Calculated properties

## ordered Hf0.5Zr0.5O2 (space group Pc), magnesium at the hafnium position next to nitrogen at the oxygen position, polar orthorhombic phase, Hf and Zr in alternate (001) planes, charge +2, spin 1/2, on the O site with 2 Hf and 1 Zr at a mean 2.11 Å, about C1 symmetry, nucleus: Zr with 7 O at 2.09 to 2.29 Å, 3.02 Å from the atom with the most spin
DD-PBE0 on HSE06 geometries results
remark: the isotropic part is numerically unsure by about 3 MHz; the isotropic part lacks core polarization
isotropic component of the ⁹¹Zr hyperfine tensor: -21.6 MHz

## ZrSiO4 (space group I4_1/amd), aluminum at the silicon position next to yttrium at the zirconium position, charge -1, spin 1/2, about Cs symmetry, nucleus: Zr with 8 O at 2.11 to 2.28 Å, 2.28 Å from the atom with the most spin
PBEsol on HSE06 geometries results
remark: the isotropic part is numerically unsure by about 3 MHz; the isotropic part lacks core polarization
isotropic component of the ⁹¹Zr hyperfine tensor: 5.45 MHz